We ran r²SCAN+rVV10 on Be4ZnTe5 (I-4, #82) and found that its crystal density is 5.24 g/cc, its formation energy with respect to competing phases is 6 meV atom⁻¹ and its cohesive energy is 3.44 eV atom⁻¹.
When Al3MnTa2 (P6_3/mmc, #194) is calculated with r²SCAN, the elastic shear modulus is 119 GPa and the Young's modulus is 287 GPa.
When Ti5Si (R32, #155) is calculated with r²SCAN, the net magnetic moment μ is 0.00 μB per atom.
We ran r²SCAN on HfIn2Y6N9 (P-31m, #162) and found that its atomic volume is 13.8 Å3/atom.